Computed values

LDA against the same structure relaxed again gives Ti3AlN [Pm-3m] (compare: structure) an energy in LDA above the lower structure in its try's report of 28 meV per atom.
LDA against the same structure relaxed again predicts that L12 titanium trialuminide [Pm-3m] (compare: structure) has an energy in LDA above the lower structure in its try's report of 34 meV per atom.